Computed values

TiVIr2O8 (Immm) / SCAN / average DOS within approximately ±0.4 eV of the Fermi level 0.393 states/eV per atom / near-E_F spin polarization 18.91 % / largest local spin magnetic moment μ_spin 0.963 μ_B
Nb4S3Se5 (P3m1), +2.4% strain applied along the [1-100] axis / HSE06+D3(BJ) / average DOS within approximately ±0.4 eV of the Fermi level 0.609 states/eV per atom / total energy per atom referenced to zero strain 5.876 meV/atom / uniaxial stress (tension positive) 3.848 GPa
intermetallic MgMnPt2 (Pmmm) / r2SCAN / average DOS within approximately ±0.4 eV of the Fermi level 0.286 states/eV per atom / largest local spin magnetic moment μ_spin 4.210 μ_B
Ba2Y2AsP (Imma), at the lattice parameters of Ba2Sc2AsP / r2SCAN+rVV10 / average DOS within approximately ±0.4 eV of the Fermi level 0.805 states/eV per atom